Simulation summary

(112̄0)-oriented CaCdZnSb₂ surface (space group P3m1), 4.5 Å film / PET-MAD-S 1.6 (machine-learned potential) / surface energy: 0.52 J/m2
Bi₂O₂BrCl (space group Imma), cadmium-on-bismuth substitution (Cd_Bi) (site 2 of 2), 1 in 8 / PBE+D3(BJ) (remark: doubtful) / net spin moment of the cell: 0.292 μB / largest spin moment on one atom: 0.031 μB